Calculated properties

MACE-MPA-0 (machine-learned potential) predicts that RhNa4O4 (I4/m, #87) has a cell volume per atom of 13.7 Å^3/atom.

GGA-PBEsol gives AlZnRe2Mo2 (Cm, #8) (ε_biax = +2.4% in the (100) plane) a cell volume per atom of 14.9 Å^3/atom.

rev-vdW-DF2 gives HfTe2 (P-3m1, #164) (ε_biax = +2% in the (0001) plane) a cell volume per atom of 31.9 Å^3/atom.

LDA gives Pt2CuAl (P4/mmm) (+3% uniaxial strain along [110]) a cell volume per atom of 13.4 Å^3/atom.